DFT results

An O atom (bonded to 4 In at 2.17 to 2.23 Å) in indium zinc oxide (amorphous, 5 In per 1 Zn) (defect-free, quenched sample 3) was studied in LAK on r2SCAN geometries (remark: such values missed their lab check; a learned potential made the glass), where its quadrupole coupling C_Q of ¹⁷O equals 1.42 MHz.